Calculated properties

| formula | symmetry | case | method | remark | result |
|---|---|---|---|---|---|
| (111) face of bare silver | - | ordered monolayer of the carboxylic acid C8H8O2 (R-COOH → RCOO* + ½ H2, R = benzyl) | BEEF-vdW on rev-vdW-DF2 geometries | not checked against measurements; a small difference, which magnifies errors | reaction energy per added molecule (on going from 3.47 to 3.97 per nm², negative if favourable) 0.9 eV; reaction energy per added molecule (on going from 3.97 to 4.63 per nm², negative if favourable) -0.8 eV |
| isolated Pt adatom on Zn(0001) | - | - | r2SCAN+rVV10 | this method missed its lab check on metal adatoms; one such structure, met by chance | adsorption energy from the free atom, once it has entered or rearranged the surface -6.678 eV |
| otherwise H-terminated Si(001)-(2×1) | - | reaction AsCl3(g) → AsCl2* + Cl* (dissociative adsorption) at neighbouring atoms of two dimers in one row (bare Si and bare Si), A = 2.36 nm² per surface cell | r2SCAN+rVV10 | - | length of the new As-Si bond in the product 2.43 Å; length of the new Cl-Si bond in the product 2.09 Å |
| amorphous indium-zinc oxide (1:2 In:Zn) | - | O atom (bonded to 2 In and 2 Zn; 3.79 Å from the defect) at two interstitial H from a split H2 (charge 0; as one H on metal and a hydroxyl; the metals nearest to either H are Zn at 1.6 Å, Zn at 2.4 Å, Zn at 2.4 Å, Zn at 2.5 Å and In at 2.6 Å) | r2SCAN | such values missed their lab check; a learned potential made the glass | quadrupole coupling C_Q of ¹⁷O -1.30 MHz; field-gradient asymmetry η 0.77 |
| an extra In atom in amorphous Ta3N5 | - | Fermi level at mid-gap | DD-PBE0 on r2SCAN geometries | not checked against measurements; a learned potential made the glass | most stable charge state 3 e |
| Al3 As4 In1 | P-43m, cubic | Cr_Al, alloy with ordered site occupancies | HSE06 | this method missed its lab check on levels | emission width at 300 K (electron capture at charge 0) 0.24 eV |
| Ge2 Pt1 Y1 | Immm, orthorhombic | structure optimized with r2SCAN, axes chosen so that c > b > a | r2SCAN + spin-orbit coupling | - | product ρλ of resistivity and mean free path (constant mean free path, along a) 19.5 ×10⁻¹⁶ Ω m²; product ρλ of resistivity and mean free path (constant mean free path, along b) 51.6 ×10⁻¹⁶ Ω m²; product ρλ of resistivity and mean free path (constant mean free path, along c) 26.9 ×10⁻¹⁶ Ω m²; product ρλ of resistivity and mean free path (constant mean free path, from the conductivity's mean over directions) 27.8 ×10⁻¹⁶ Ω m² |
| non-crystalline In–Ga–Zn oxide with [In]:[Ga]:[Zn] = 1:2:1 | - | O atom (bonded to 2 In and 1 Ga at 1.85 to 2.18 Å), pristine, quenched model 5 | r2SCAN | such values missed their lab check; a learned potential made the glass | quadrupole coupling C_Q of ¹⁷O 2.73 MHz; field-gradient asymmetry η 0.72 |
| non-crystalline In–Ga–Zn oxide with [In]:[Ga]:[Zn] = 2:3:1 | - | O atom (bonded to 1 In and 2 Ga; 3.95 Å from the defect) at an O vacancy (charge 0; the missing O was bonded to 2 In and 2 Ga; nearest metals Ga at 1.6 Å, In at 2.0 Å, In at 2.2 Å, Ga at 2.2 Å and Zn at 3.5 Å) | LAK on r2SCAN geometries | such values missed their lab check; a learned potential made the glass | quadrupole coupling C_Q of ¹⁷O 5.45 MHz |
| m-HfO2 | - | Ta_Hf–Sn_Hf complex, spin-polarized, total moment 1 μB at charge state 0 and 0 μB at charge state -1 | HISS | one charge is never the lowest (negative U); such barriers missed their lab check, and real ones can be far lower | classical capture barrier from the configuration-coordinate curves (electron capture at charge 0) 0.14 eV; Marcus capture barrier (electron capture at charge 0) 0.08 eV |
| β-Ga2O3 | - | V_Ga–Ti_Ga complex, ground-state configuration in each charge state | HSE06 | not checked against measurements | relaxation volume (charge -2, Fermi level at the valence band top) 3.0 Å³; relaxation volume (charge -2, Fermi level at the conduction band bottom) -11.8 Å³; slope of the formation energy with tensile biaxial strain in the (001) plane (charge -2, Fermi level at the valence band top) 46 meV/%; slope of the formation energy with tensile strain under uniaxial stress along [100] (charge -2, Fermi level at the valence band top) -84 meV/% |
| monoclinic ZrO2 | P21/c | Ir on Zr's site, charge -3 | r2SCAN | - | Bader charge of Zr (one atom 3.8 Å from the defect's centre) 2.65 e; Bader charge of Zr (one atom 4.3 Å from the defect's centre) 2.60 e |
| amorphous InGaZnO4 surface model (OH coverage = 6.9 nm⁻²) | - | those unreacted O-H bonds that were held in place (2 per cell) around the step O-H* + O-SiH2(NEt2)* → (O)2SiH2* + HNEt2 (earlier: SiH2(NEt2)2 binds at O-H and loses NEt2 as HNEt2), in-plane cell area of 1.2 nm² | finite-field PBEsol | not checked against measurements; one small patch, and a learned potential made the glass; each bond is taken as a local mode | summed infrared intensity of their stretches (before the step, field normal to the surface) 23 km/mol |
| O vacancy near the nitrided SiO2/4H-SiC interface (polar faces) | - | 2.0 Å into the amorphous SiO2 from interface 1, the Si face, (0001), of 4H-SiC against nitrided SiO2, at a site bonded to 2 Si, Fermi level at the VBM of 4H-SiC, against O2 molecules | r2SCAN | one site in one model; the carrier is trapped on other atoms nearby; its rebonding leaves an atom further out short of a bond; not checked against measurements | formation energy (charge +1) 3.95 eV |
| bixbyite In2O3 | Ia-3 | Ca on In's site, on the In site with 6 O neighbours at a mean 2.18 Å, net spin 1 μB at charge 0 and 0 μB at charge -1 | HSE06 + one-dimensional multiphonon theory | the same atoms are lower as another defect; the host also self-traps holes; from an extrapolated curve; near or past the s-wave limit, so it only shows fast capture; such values missed their lab check badly, and real capture can be far faster | direct multiphonon capture cross-section at 300 K (hole capture at charge -1) 8.6e-14 cm²; direct multiphonon capture cross-section at 150 K (hole capture at charge -1) 1.6e-13 cm²; direct multiphonon capture cross-section at 450 K (hole capture at charge -1) 5.8e-14 cm²; direct multiphonon capture coefficient at 300 K (hole capture at charge -1) 4.5e-07 cm³/s; activation energy of the capture cross-section near 300 K (hole capture at charge -1) -0.02 eV |
| hydroxylated anatase TiO2 (001) facet with 4.7 singly coordinated OH groups per nm² | - | Ti atom (in I3Ti; bonded to 3 I, and to 2 O of the surface) of the adsorbed product of the step O-H* + TiI4 → O-TiI3* + HI, adsorbed at a surface density of 0.78 × 10¹⁴ per cm² | PBEsol ΔSCF on r2SCAN+rVV10 geometries | not checked against measurements; the real surface's full reconstruction is left out; the product may have lower forms; less sure for a transition metal in a compound | core-level Ti 2p3/2 binding-energy shift (relative to Ti bonded to 4 I in gaseous titanium tetraiodide) -0.82 eV |
| HfZrO4 | Pc | vacancy of O next to a vacancy of Zr, on the O site with 2 Hf + 1 Zr neighbours at a mean 2.11 Å, net spin 0 μB at charge +2 and 1 μB at charge +1, in a metastable form at charge +2 | HISS | a lower electronic state was found; one vibration describes it poorly; such values missed their lab check | Huang Rhys factor (charge +2, from the geometry of charge +1) 67; effective phonon energy (charge +2, along the +2/+1 configuration coordinate) 20 meV; Huang Rhys factor (charge +1, from the geometry of charge +2) 54; effective phonon energy (charge +1, along the +2/+1 configuration coordinate) 37 meV; emission width at 0 K (electron capture at charge +2) 0.40 eV |
| Al7 B1 N8 | Cm, monoclinic | Nb_B, ordered alloy, under the most favorable growth conditions for the defect, Δμ_Nb = -0.81 eV and Δμ_B = -0.9 eV relative to the elemental phases | r2SCAN with HSE06 band edges | the host itself is unstable; the chemical potentials are unsure; not converged with the cell's size; not checked against measurements | formation energy with Fermi level in mid gap -0.17 eV |
| Nb2O5 glass | - | one H2O molecule, lowest-energy site in one cell, centered 2.34 Å from the nearest atom of the pristine glass, shortest contact H–O 1.72 Å | r2SCAN+rVV10 | not checked against measurements; a learned potential made the glass; for the intact gas, which may also react with the glass | solution energy (from the free gas, negative if bound) -1.32 eV; zero-point correction to the solution energy 0.11 eV |
| amorphous indium-gallium oxide (3:1 In:Ga) | - | In atom (neighbours O at 2.09, 2.10, 2.11, 2.14, 2.19 and 2.63 Å; nearest metal In at 3.22 Å; 3.15 Å from the defect) at interstitial H (charge +1; as a hydroxyl; nearest metals Ga at 2.5 Å, In at 2.5 Å, In at 2.6 Å, In at 2.6 Å and In at 3.1 Å) | r2SCAN | such values missed their lab check, which had only other elements; a learned potential made the glass | quadrupole coupling C_Q of ¹¹⁵In 174 MHz; field-gradient asymmetry η 0.23 |
| Zr(MeCp)2 adsorbed on Al-terminated D023-ZrAl3(110) | - | - | rev-vdW-DF2 | - | shortest bond from adsorbate Zr to surface Al 2.85 Å; shortest bond from adsorbate C to surface Al 2.27 Å; longest C-C bond length within the adsorbate 1.50 Å; longest Zr-C bond length within the adsorbate 2.89 Å |
| gaseous InMe | - | name: methylindium | binary-encounter-Bethe (BEB) theory on G0W0 levels//ωB97X-D3(BJ) | not checked against measurements | electron-impact ionization rate coefficient (Maxwellian electrons, kT = 2 eV) 7.8e-16 m³/s; electron-impact ionization rate coefficient (Maxwellian electrons, kT = 3 eV) 4e-15 m³/s; electron-impact ionization rate coefficient (Maxwellian electrons, kT = 5 eV) 1.8e-14 m³/s; electron-impact ionization rate coefficient (Maxwellian electrons, kT = 10 eV) 7.3e-14 m³/s |
| H_ad–Cr_Mo complex, free-standing 2H-phase MoTe2 single layer | - | - | r2SCAN+rVV10 + spin-orbit coupling | the same atoms are lower as another defect; such values missed their lab check | transition level above valence band (+1/0) 0.02 eV; transition level below conduction band (+1/0) 1.02 eV; transition level relative to the vacuum level (+1/0) -4.93 eV; transition level above valence band (0/-1) 0.81 eV; transition level below conduction band (0/-1) 0.23 eV; transition level relative to the vacuum level (0/-1) -4.14 eV |
| RuSi | Pm-3m | in uniaxial strain normal to (111), lateral lattice held | r2SCAN | past the first instability in r2SCAN | shortest Si-Si distance (among the unstrained crystal's neighbours, at the highest stress) 3.52 Å; longest Si-Si distance (among the unstrained crystal's neighbours, at the highest stress) 3.52 Å |